SrMoO3 (space group Ibam) by r²SCAN+U → mean Bader charge (Sr) 1.63 e, mean Bader charge (Mo) 2.33 e, mean Bader charge (O) -1.32 e
SrLa2Ni4Ga2 (space group C2/m, no. 12) by DFT (r2SCAN) → mean Bader charge (Sr) 1.29 e, mean Bader charge (La) 1.21 e, mean Bader charge (Ni) -0.75 e, mean Bader charge (Ga) -0.37 e
YIrSi2 (space group Immm, no. 71) by DFT (r2SCAN) → mean Bader charge (Y) 1.74 e, mean Bader charge (Ir) -2.18 e, mean Bader charge (Si) 0.22 e
Na3GeSe3 (space group P21/c) by r²SCAN+rVV10 → mean Bader charge (Na) 0.86 e, mean Bader charge (Ge) 0.78 e, mean Bader charge (Se) -1.11 e
La2PdPt3Al2 (space group P3m1) by DFT (r2SCAN) → mean Bader charge (La) 1.62 e, mean Bader charge (Pd) -1.17 e, mean Bader charge (Pt) -1.87 e, mean Bader charge (Al) 1.76 e
YNp2O6 (space group P-1, no. 2) by r²SCAN+U → mean Bader charge (Y) 2.28 e, mean Bader charge (Np) 2.65 e, mean Bader charge (O) -1.26 e
Ca3PdSi3 (space group C2/m, no. 12) by DFT (r2SCAN) → mean Bader charge (Ca) 1.35 e, mean Bader charge (Pd) -1.00 e, mean Bader charge (Si) -1.02 e
SrMgCr2O8 (space group P-3m1, no. 164) by DFT (r2SCAN) → mean Bader charge (Sr) 1.71 e, mean Bader charge (Mg) 1.78 e, mean Bader charge (Cr) 2.21 e, mean Bader charge (O) -0.99 e
Ca4AgAuN (space group Cmcm, no. 63) by DFT (r2SCAN) → mean Bader charge (Ca) 1.37 e, mean Bader charge (Ag) -1.65 e, mean Bader charge (Au) -1.80 e, mean Bader charge (N) -2.02 e
LaAgSe2 (space group Pm, no. 6) by r²SCAN+rVV10 → mean Bader charge (Ag) 0.22 e, mean Bader charge (La) 1.82 e, mean Bader charge (Se) -1.02 e
Cu2Au3 (space group I4/mmm, no. 139) by DFT (r2SCAN) → mean Bader charge (Cu) 0.38 e, mean Bader charge (Au) -0.25 e
Ba2InAlO5 (space group P63/mmc, no. 194) by DFT (r2SCAN) → mean Bader charge (Ba) 1.57 e, mean Bader charge (In) 1.97 e, mean Bader charge (Al) 2.55 e, mean Bader charge (O) -1.53 e